Calculated properties

PBE+D3 run on wurtzite ZnO (101̄0) surface, 11.2 Å slab finished: specific surface energy = 1.4 J m⁻²
SevenNet-0 (machine-learned potential) run on orthorhombic tridymite (SiO₂) in C222₁, (110)-oriented surface, 13.2 Å slab finished: specific surface energy = 1.7 J m⁻² [experiment: SiO2 (amorphous): mean surface energy 0.27 J/m² (surface enthalpy)]
DFT (r2SCAN) run on SbPO₄ (010) surface in P2₁/m, 10.9 Å slab (remark: doubtful: it includes the strain energy of another functional's geometry) finished: specific surface energy = 0.2 J m⁻²
DFT (r2SCAN) run on CrMo₃N₄ (112̄0) surface in P6̄m2, 4.2 Å slab (remark: doubtful) finished: specific surface energy = 2.5 J m⁻²